Simulation summary

## Ca1 In1 La1 Li1 (space group #215)
hybrid DFT (HSE06) results
mean density of states in a window of roughly ±0.4 eV centred on E_F: 0.607 states/eV per atom

## Lu4Sb2BiAs (space group R-3m), R-3m order with 20% unlike pairs
DFT (PBEsol) results
mean density of states in a window of roughly ±0.4 eV centred on E_F: 0.178 states/eV per atom
energy relative to the R-3m ordering with 40% unlike pairs: 1.232 meV per atom